Relaxed structures from a DFT study of a Si vacancy near the interface of nitrided SiO2 on the polar faces of 4H-SiC

They can include metastable forms and reference structures, such as a clean host or a free molecule. Learned potentials proposed many of the starting structures, and made any amorphous part.

A periodic cell (C166H6N26O124Si243), relaxed in HSE06:
565
Lattice="10.6704 11.089 0 -11.524 11.089 0 -0.4669 -0.38 26.8402" pbc="T T T"
C -3.552 11.741 0.579
C 7.567 11.756 0.558
C 3.264 7.275 0.705
C 0.182 7.927 0.698
C 1.602 13.093 0.723
C -9.479 13.188 0.743
C 2.676 18.441 0.731
C -0.966 2.901 0.835
C -4.822 6.514 0.779
N 8.081 8.637 0.802
C -1.42 13.965 0.823
C 0.793 16.007 0.826
C -5.269 17.523 0.763
C 1.191 5.056 0.894
N -2.74 8.762 0.924
N -5.698 9.565 0.919
N 5.333 9.561 0.887
N -0.567 10.938 0.928
N 4.572 12.457 0.947
N -1.88 5.807 1.04
N 2.425 10.224 0.966
N -8.566 10.346 1.008
N -6.508 12.473 0.974
N -4.466 14.648 0.997
N 6.653 14.687 1.002
N -7.36 15.357 1.002
N 3.743 15.375 0.992
N -2.393 16.8 0.997
Si 7.089 9.895 1.217
Si -0.673 17.162 1.172
N -0.827 21.958 1.168
Si 5.015 7.839 1.284
Si -6.145 7.872 1.324
Si 1.976 8.529 1.346
Si -1.064 9.263 1.324
Si -3.996 9.983 1.301
Si -1.809 12.181 1.338
Si 2.929 5.514 1.446
Si -3.085 7.063 1.434
Si 4.117 10.738 1.381
Si -6.898 10.789 1.43
Si 1.14 11.377 1.381
Si -9.804 11.501 1.45
Si 9.259 12.197 1.383
Si -4.84 12.97 1.39
Si 6.25 12.968 1.366
Si -7.753 13.69 1.408
Si 3.324 13.663 1.376
Si 0.331 14.332 1.432
Si -2.802 15.165 1.446
Si -5.712 15.837 1.449
Si 2.46 16.592 1.431
Si -3.566 18.158 1.353
Si 0.757 3.338 1.46
Si -2.342 4.118 1.461
Si -0.186 6.241 1.491
Si -9.175 8.784 1.519
Si 5.389 15.855 1.461
C -0.696 20.794 1.825
C -0.52 17.436 3.1
C -1.33 20.428 3.096
C -6.106 7.774 3.231
C 4.998 7.77 3.205
C 1.989 8.488 3.244
C -0.975 9.224 3.233
C -3.964 10.018 3.222
C 7.127 10.028 3.182
C -1.842 12.204 3.239
C 0.752 3.341 3.321
C -2.27 4.083 3.324
C 2.884 5.565 3.313
C -0.126 6.283 3.339
C -3.126 7.047 3.304
C -6.924 10.747 3.311
C 4.133 10.732 3.268
C -9.878 11.522 3.324
C 1.145 11.459 3.268
C 9.266 12.235 3.253
C -4.799 12.939 3.279
C 6.283 12.939 3.257
C -7.788 13.695 3.299
C 3.28 13.676 3.269
C 0.316 14.409 3.292
C -2.694 15.159 3.307
C -5.658 15.918 3.316
C 5.42 15.912 3.322
C 2.446 16.655 3.293
C -3.527 18.148 3.256
C 1.62 19.634 3.34
Si 6.714 8.298 3.839
Si 8.818 10.504 3.82
Si -0.972 15.677 3.844
Si -1.8 18.647 3.772
Si 0.317 1.626 3.925
Si 2.465 3.839 3.938
Si -0.554 4.562 3.944
Si -3.549 5.322 3.941
Si 4.592 6.067 3.911
Si 1.589 6.784 3.923
Si -1.412 7.53 3.925
Si -4.396 8.29 3.887
Si -7.339 9.023 3.931
Si 3.713 8.999 3.868
Si 0.721 9.729 3.888
Si -2.254 10.474 3.872
Si -5.22 11.232 3.925
Si 5.85 11.218 3.88
Si 2.855 11.953 3.903
Si -0.132 12.685 3.899
Si -3.104 13.435 3.914
Si 7.97 13.445 3.913
Si -6.073 14.19 3.925
Si 4.995 14.17 3.908
Si 2.021 14.915 3.91
Si -3.95 16.429 3.912
Si 4.148 17.149 3.916
Si 1.162 17.891 3.866
Si -10.284 9.799 3.959
Si -8.183 11.992 3.96
C 8.846 10.479 5.734
C -0.965 15.69 5.746
C -1.81 18.653 5.703
C 0.307 1.616 5.804
C 2.455 3.837 5.818
C -0.548 4.569 5.819
C -3.542 5.322 5.817
C 4.585 6.065 5.799
C 1.588 6.79 5.811
C -1.41 7.534 5.809
C -4.399 8.281 5.791
C 6.699 8.285 5.757
C -7.366 9.015 5.819
C 3.712 9.003 5.777
C 0.728 9.734 5.784
C -2.256 10.476 5.773
C -5.232 11.231 5.816
C 5.849 11.227 5.784
C -8.21 11.974 5.837
C 2.861 11.963 5.794
C -0.127 12.699 5.785
C -3.101 13.443 5.8
C 7.985 13.439 5.798
C -6.077 14.188 5.809
C 5.004 14.181 5.795
C 2.022 14.926 5.791
C -3.958 16.421 5.794
C 4.151 17.156 5.8
C 1.157 17.888 5.767
C 0.308 20.852 5.814
Si 0.742 3.345 6.426
Si -2.265 4.083 6.417
Si 2.884 5.569 6.423
Si -0.125 6.305 6.421
Si -3.116 7.046 6.431
Si -6.094 7.781 6.439
Si 5.003 7.787 6.411
Si 2.012 8.513 6.426
Si -0.975 9.255 6.422
Si -3.959 9.996 6.426
Si 7.131 9.996 6.391
Si 4.142 10.728 6.41
Si -9.928 11.484 6.431
Si 1.155 11.46 6.401
Si -1.829 12.198 6.403
Si 9.265 12.197 6.395
Si 6.277 12.945 6.42
Si -4.803 12.956 6.434
Si -7.779 13.704 6.437
Si 3.299 13.689 6.409
Si 0.307 14.438 6.385
Si -2.678 15.187 6.384
Si -5.659 15.923 6.422
Si 5.422 15.91 6.426
Si 2.444 16.656 6.403
Si -0.553 17.413 6.373
Si -3.528 18.153 6.375
Si 1.592 19.602 6.427
Si -1.406 20.352 6.397
Si -6.936 10.738 6.451
C -1.405 1.103 8.272
C 0.742 3.341 8.303
C -2.268 4.09 8.286
C -5.25 4.823 8.313
C 2.885 5.567 8.3
C -0.129 6.31 8.295
C -3.113 7.044 8.321
C -6.099 7.777 8.324
C 4.999 7.782 8.305
C -9.087 8.514 8.321
C 2.01 8.513 8.324
C -0.974 9.26 8.313
C -3.964 9.994 8.316
C 7.132 9.998 8.29
C -6.948 10.732 8.336
C 4.141 10.73 8.308
C -9.932 11.461 8.298
C 1.158 11.456 8.279
C -1.83 12.194 8.278
C -4.81 12.957 8.319
C 6.28 12.953 8.307
C -7.781 13.702 8.309
C 3.306 13.697 8.286
C 0.307 14.436 8.271
C -2.685 15.187 8.262
C -5.666 15.918 8.31
C 2.45 16.658 8.284
C -0.56 17.41 8.258
C -3.528 18.144 8.283
C -1.402 20.352 8.292
Si -1.001 2.838 8.867
Si -3.966 3.593 8.936
Si 1.171 5.102 8.895
Si -1.825 5.805 8.938
Si -2.679 8.771 8.947
Si 5.425 9.499 8.938
Si -11.638 10.985 8.934
Si -0.54 10.985 8.936
Si -3.531 11.72 8.94
Si 7.561 11.719 8.929
Si 4.57 12.457 8.935
Si -9.48 13.176 8.9
Si 1.607 13.173 8.875
Si -1.428 13.932 8.855
Si -4.382 14.69 8.93
Si 3.715 15.419 8.942
Si 0.734 16.193 8.871
Si -2.25 16.902 8.913
Si -5.239 17.645 8.93
Si -0.134 19.114 8.941
Si -3.108 19.865 8.927
Si -4.821 6.544 8.951
Si -7.806 7.279 8.957
Si 3.296 7.285 8.956
Si 0.298 8.023 8.955
Si -5.669 9.494 8.96
Si -8.661 10.238 8.964
Si 2.433 10.238 8.952
Si -6.518 12.463 8.954
Si -7.369 15.426 8.955
C -1.009 2.836 10.714
C 1.618 13.16 10.736
C -1.437 13.928 10.704
C 0.738 16.203 10.735
C -3.958 3.599 10.829
C 1.172 5.112 10.754
C -1.821 5.801 10.836
C -4.819 6.545 10.843
C -2.679 8.78 10.837
C 5.417 9.488 10.839
C -11.63 10.993 10.837
C -0.533 10.994 10.838
C -3.532 11.724 10.834
C 7.563 11.725 10.825
C -6.527 12.459 10.843
C 4.566 12.458 10.828
C -9.472 13.16 10.755
C -4.379 14.692 10.825
C -2.248 16.895 10.819
C -5.24 17.64 10.829
C -3.106 19.872 10.822
C -7.816 7.272 10.862
C 3.285 7.274 10.861
C 0.283 8.019 10.861
C -5.679 9.484 10.855
C -8.671 10.229 10.871
C 2.425 10.232 10.862
C -7.37 15.424 10.861
C 3.719 15.421 10.851
C -0.146 19.11 10.851
Si 0.735 3.338 11.144
Si 0.306 14.429 11.131
Si -1.387 1.145 11.432
Si -2.23 4.065 11.436
Si -3.104 7.048 11.436
Si 7.122 10.003 11.445
Si -1.811 12.237 11.431
Si -4.818 12.968 11.44
Si 6.273 12.964 11.434
Si -2.653 15.158 11.428
Si -3.528 18.141 11.426
Si -5.232 4.822 11.477
Si 2.85 5.546 11.492
Si -0.117 6.279 11.491
Si -6.11 7.751 11.496
Si 4.992 7.755 11.486
Si -9.112 8.495 11.486
Si 1.988 8.498 11.484
Si -0.976 9.283 11.475
Si -3.974 10.001 11.457
Si -6.954 10.728 11.466
Si 4.141 10.728 11.455
Si -9.932 11.486 11.505
Si 1.165 11.488 11.496
Si -7.814 13.696 11.466
Si 3.277 13.692 11.453
Si -5.651 15.918 11.474
Si 2.416 16.632 11.484
Si -0.546 17.369 11.479
Si -1.405 20.371 11.471
C 0.735 3.332 12.866
C 0.309 14.422 12.855
C -1.369 1.173 13.33
C -3.098 7.06 13.298
C -3.986 10.012 13.34
C 7.11 10.012 13.331
C 4.136 10.713 13.345
C -1.794 12.265 13.328
C -4.837 12.979 13.307
C 6.256 12.975 13.303
C -2.617 15.143 13.346
C -3.521 18.151 13.291
C -2.193 4.051 13.352
C -5.193 4.831 13.391
C 2.827 5.505 13.43
C -0.127 6.254 13.442
C -6.129 7.721 13.416
C 4.971 7.724 13.409
C -9.131 8.483 13.371
C 1.968 8.486 13.369
C -0.985 9.316 13.382
C -6.959 10.713 13.354
C -7.834 13.707 13.372
C 3.26 13.703 13.361
C -5.613 15.925 13.389
C 2.395 16.592 13.422
C -0.555 17.343 13.435
C -1.412 20.403 13.382
C -9.932 11.508 13.491
C 1.165 11.509 13.483
Si 0.358 1.843 13.888
Si -2.691 2.359 13.918
Si 2.211 3.739 13.882
Si -0.373 4.384 13.894
Si -3.433 5.333 13.918
Si -7.415 8.983 13.929
Si 3.684 8.984 13.924
Si -2.293 10.56 13.94
Si 8.801 10.557 13.938
Si -5.266 11.255 13.942
Si 5.827 11.252 13.936
Si -0.067 12.933 13.88
Si -3.114 13.452 13.919
Si 1.784 14.826 13.873
Si -0.799 15.474 13.884
Si -3.853 16.425 13.917
Si -1.419 7.585 13.952
Si -4.397 8.266 13.966
Si 6.702 8.267 13.959
Si -8.188 11.982 14.002
Si 2.907 11.98 13.995
Si -6.099 14.222 13.987
Si 4.993 14.216 13.984
Si -1.846 18.673 13.954
Si -6.548 5.96 14.052
Si 4.556 5.964 14.054
Si 1.567 6.736 14.083
Si -10.379 9.744 14.065
Si 0.718 9.746 14.061
Si 1.137 17.82 14.085
C 0.733 3.301 15.179
C 0.308 14.392 15.168
H -4.383 8.262 15.446
H 6.72 8.264 15.439
O -3.138 5.457 15.529
O 3.482 8.941 15.546
O -3.554 16.546 15.529
O -2.712 2.192 15.556
O -7.616 8.937 15.55
O -2.545 10.749 15.573
O 8.543 10.743 15.571
O -7.881 12.065 15.624
O 3.209 12.06 15.618
O -3.131 13.286 15.558
O 4.559 5.676 15.694
N -1.593 7.781 15.663
N -5.22 11.509 15.682
N 5.868 11.504 15.678
N -6.145 14.199 15.748
N 4.94 14.192 15.746
O 4.114 16.757 15.691
N -2.015 18.865 15.668
N 0.733 9.431 15.806
N 0.31 20.515 15.81
N 1.63 6.801 15.863
N 1.2 17.881 15.868
Si 7.487 11.848 16.182
Si -3.6 11.853 16.186
H 0.717 3.272 16.266
Si -8.97 8.434 16.286
Si 2.126 8.445 16.285
Si -6.464 12.561 16.284
Si 4.623 12.555 16.284
H 0.291 14.363 16.256
Si -2.108 6.325 16.423
Si -2.527 17.408 16.433
O -0.738 5.451 16.69
Si -0.621 8.78 16.688
Si -6.503 15.587 16.735
Si 4.58 15.579 16.73
O -1.157 16.536 16.71
Si -1.043 19.867 16.694
Si 0.606 6.265 17.176
Si 0.185 17.351 17.198
O -4.975 5.172 17.699
O -2.876 6.769 17.742
O 0.025 7.691 17.716
O -5.394 16.264 17.716
O -0.399 18.781 17.726
O -8.519 8.423 17.815
O 2.571 8.457 17.814
O -1.327 9.696 17.817
O -3.611 11.962 17.765
O 7.473 11.963 17.76
O -7.592 15.018 17.838
O 3.497 15.015 17.841
O -3.293 17.845 17.757
O -1.74 20.796 17.819
O -6.617 12.605 17.898
O 4.466 12.603 17.9
Si -4.224 6.347 18.51
Si -4.639 17.432 18.535
O 1.137 5.66 18.608
O 0.717 16.762 18.642
O -5.144 7.671 18.672
O 5.972 7.672 18.696
Si -7.521 13.67 18.748
O 0.277 0.67 18.833
O -0.144 11.735 18.818
Si 3.563 13.667 18.755
O -9.005 13.074 18.954
O 2.079 13.071 18.963
Si -1.086 10.469 19.209
Si 10.01 10.486 19.212
Si -8.638 8.855 19.349
O -5.067 10.331 19.304
O 6.022 10.335 19.308
Si -3.903 11.465 19.264
Si 7.184 11.469 19.261
Si 2.462 8.856 19.359
O -9.035 10.42 19.363
O 2.075 10.424 19.411
Si -9.801 11.832 19.564
Si 1.286 11.828 19.577
Si -5.566 8.832 19.72
Si 5.535 8.834 19.737
O -2.524 10.832 19.772
O 8.566 10.842 19.763
O -3.668 5.811 19.92
Si 0.665 6.378 20.027
O -7.155 8.778 19.971
O 3.946 8.76 19.976
O -4.091 16.902 19.954
O -0.973 6.216 20.131
O 1.425 7.832 20.082
O -4.111 12.802 20.141
O 6.97 12.809 20.132
O -1.411 17.302 20.107
Si 0.224 17.487 20.056
O 0.997 18.935 20.096
O -6.894 13.857 20.215
O 4.173 13.862 20.23
O -0.382 9.814 20.553
O -0.815 20.924 20.562
Si -2.311 5.508 20.747
O -2.191 3.88 20.839
Si -2.726 16.592 20.768
O -2.613 14.962 20.866
O -4.882 8.437 21.12
O 6.22 8.464 21.142
O -10.09 11.958 21.165
O 0.955 11.967 21.171
Si -3.202 2.705 21.327
Si -3.613 13.774 21.348
O 1.166 5.661 21.395
O 0.656 16.825 21.479
Si -6.403 13.673 21.739
Si -10.9 10.701 21.825
Si 0.195 10.675 21.826
Si 4.685 13.697 21.751
O -4.987 14.444 21.904
O 6.1 14.478 21.881
O -3.522 10.408 22.149
O -2.572 6.085 22.225
O 7.623 10.417 22.157
O -6.085 12.14 22.175
O 5.013 12.167 22.187
O -2.908 17.18 22.254
O -2.485 1.845 22.499
Si -4.507 9.184 22.483
Si 6.631 9.2 22.502
O -2.886 12.898 22.506
O -7.562 14.17 22.729
O -0.575 0.109 22.758
O -9.878 9.925 22.817
O 1.264 9.918 22.781
O -1.021 11.101 22.776
O 3.554 14.211 22.769
Si 1.269 5.757 22.999
Si -2.576 11.386 23.005
Si 8.536 11.434 23
Si 0.841 16.896 23.079
O -5.813 9.77 23.226
O 5.351 9.808 23.266
O -3.769 8.143 23.427
O 7.381 8.146 23.419
O 1.814 4.338 23.511
Si -3.399 6.587 23.495
O 2.317 6.888 23.462
Si -6.261 11.283 23.535
O 1.388 15.456 23.525
Si -3.755 17.687 23.518
O 1.939 18.008 23.482
Si 4.871 11.314 23.556
O -4.755 5.724 23.7
O -5.09 16.79 23.692
O -0.118 6.083 23.755
O -7.824 11.293 23.858
O 3.309 11.282 23.881
Si 3.174 3.648 24.007
Si 2.73 14.746 24.04
O -0.445 17.257 23.987
Si 2.042 10.335 24.147
Si -9.094 10.37 24.167
O -2.934 11.036 24.564
O 8.205 11.11 24.566
O 4.191 4.672 24.72
O 4.577 7.292 24.659
Si 5.295 5.845 24.819
O -2.485 6.508 24.805
O -6.556 7.324 24.811
Si -8.15 7.543 24.843
Si 2.985 7.495 24.792
O -5.415 11.862 24.807
O 5.722 11.941 24.803
O 3.718 15.782 24.797
O -2.855 17.644 24.839
Si -5.846 5.865 24.87
O 2.557 9.028 24.911
O -8.579 9.073 24.953
Si -0.996 6.033 25.112
O 1.091 11.191 25.12
O -8.875 13.629 25.067
O 2.18 13.618 25.063
O -10.021 11.237 25.159
O -0.507 13.167 25.239
Si -1.449 17.027 25.237
O -0.046 2.172 25.253
O -2.823 2.352 25.38
O -3.296 13.358 25.379
O -1.644 15.43 25.412
O -1.141 4.46 25.511
Si -3.953 11.863 25.534
Si 7.184 11.934 25.535
Si 1.436 1.672 25.701
Si 0.987 12.701 25.688
Si -1.832 13.893 25.841
Si -1.369 2.899 25.858
O 2.536 6.693 26.136
O -0.327 7.126 26.143
O -5.019 5.847 26.25
O -5.462 16.897 26.222
O 1.986 17.863 26.179
H 0.766 4.681 26.645
H 0.434 15.572 26.58
O -0.948 17.729 26.648
